Calculated properties

According to rev-vdW-DF2, IrMnCl₆ (space group C2) has a heat of formation of -0.86 eV atom⁻¹.

According to r2SCAN+D3(BJ)-ATM, an isolated sheet of GeBiTe₃ (space group P-31m) (layer count 1) has a heat of formation of -0.12 eV atom⁻¹.

At the r2SCAN+SOC level, Ag₅Zr (space group P4/mmm) (remark: doubtful: it includes the strain energy of another functional's geometry) shows a heat of formation of 0.00 eV atom⁻¹.

At the r2SCAN meta-GGA level, Ga6Al2P4Sb3As (space group Cm) shows a heat of formation of -0.38 eV atom⁻¹.

According to r2SCAN+SOC, Zr₃S₃Se₂Te (space group P3m1) (remark: doubtful: it includes the strain energy of another functional's geometry) has a heat of formation of -1.60 eV atom⁻¹.

At the PBEsol+D3 level, In₃AlCd₂O₈ (space group R-3m) (remark: doubtful: it includes the strain energy of another functional's geometry) shows a heat of formation of -1.80 eV atom⁻¹.

According to r2SCAN+rVV10, Pd₃S₂ (space group R32) (remark: doubtful: it includes the strain energy of another functional's geometry) has a heat of formation of -0.32 eV atom⁻¹.

At the r2SCAN meta-GGA level, ZrNiGe (space group P63mc) shows a heat of formation of -0.83 eV atom⁻¹.

At the DFT (PBEsol) level, InAl2Sb3 (space group Cc) shows a heat of formation of -0.10 eV atom⁻¹.

At the MACE-MPA-0 (machine-learned potential) level, Mo₄W₃Ta₄ (space group C2/m) shows a heat of formation of -0.10 eV atom⁻¹.

At the SevenNet-l3i5 (machine-learned potential) level, Ga₂Nb₄BC (space group P-31m) shows a heat of formation of -0.53 eV atom⁻¹.

According to HSE06+D3(BJ), Zr₂HfS₂Te₄ (space group Cm) (remark: doubtful: it includes the strain energy of another functional's geometry) has a heat of formation of -1.27 eV atom⁻¹.